Computed values

* Ru2YGe2 in I4/mmm, fixed CaRu2Ge2 cell: HISS (remark: without LO-TO splitting) top zone-centre optical mode 300 1/cm
* Al2Ti6O in Fm-3m: hybrid DFT (HSE06) polycrystalline longitudinal elastic wave velocity vl 7.475 km/s, polycrystalline transverse sound velocity 4.116 km/s, Debye temperature ΘD from the average sound velocity 555.6 K
* Sn2AgYS4 in P2/m: DFT (r2SCAN) a 6.851 angstrom, lattice parameter b 4.019 angstrom, c-axis length 7.114 angstrom, ρ 5.047 g/cm3, mean nearest-neighbour (NN) spacing 2.803 angstrom, conventional-cell β 109.2 degrees
* Zr3S4Se2 in Cm: r2SCAN+rVV10 average Zr-site bond length (6 nearest neighbors) 2.608 angstrom